Q: What does vdW-DF3-opt1 give for In₅N₂As₃ [R3m, #160] (at 3 GPa)?
A: The density of states within about 0.2 eV of the Fermi energy is 0.105 states/eV per atom.

Task: estimate the HSE06 result for Mg2HgZn2Se5 [R3m] (+3% uniaxial strain along [11-20]).
Answer: average lateral strain -0.967 %

Task: estimate the HSE06 result for ordered CoPt₄Zn₀.₅Cd₀.₅ [I4/mmm, #139] (at 15 GPa).
Answer: density of states within about 0.4 eV of the Fermi energy 0.345 states/eV per atom, spin polarization near EF -4.22 % and largest atomic spin magnetic moment 2.387 Bohr magnetons

Task: estimate the r²SCAN+rVV10 result for WPtRh [I4mm, #107].
Answer: density of states within about 0.2 eV of the Fermi energy 0.689 states/eV per atom, average Fermi velocity 5.403 10⁵ m/s, direction-averaged Drude plasma frequency 6.670 eV, in-plane Drude plasma frequency 7.757 eV, (ρλ)_avg over directions 7.065 10⁻¹⁶ Ω m² and ρλ perpendicular to the c-axis 5.375 10⁻¹⁶ Ω m²

Task: estimate the r²SCAN+rVV10 result for RuCu₃Al₂ [Cmmm, #65].
Answer: density of states within about 0.2 eV of the Fermi energy 0.282 states/eV per atom

Q: What does PBEsol give for Nb3Ti3Ge2Si [P-62m]?
A: The single-crystal elastic constant C33 is 254.0 GPa, the single-crystal elastic constant C44 is 108.0 GPa, the Poisson's ratio νH in the Hill approximation is 0.282, the longitudinal wave velocity of the polycrystalline aggregate is 6.528 km s⁻¹, the polycrystalline shear wave velocity is 3.594 km s⁻¹ and the Debye temperature from elastic constants is 474.5 K.

Task: estimate the SevenNet-l3i5 (machine-learned potential) result for WTaMoRu [P4mm].
Answer: Voigt–Reuss–Hill shear modulus 52.65 GPa, Young's modulus (Voigt–Reuss–Hill average) 148.2 GPa, single-crystal elastic constant C11 296.4 GPa, single-crystal elastic constant C12 261.6 GPa, single-crystal elastic constant C13 235.6 GPa and single-crystal elastic constant C33 328.5 GPa

Task: estimate the PBEsol result for Ge₃Sn₁₁ [R3m, #160].
Answer: density of states within about 0.4 eV of the Fermi energy 0.120 states/eV per atom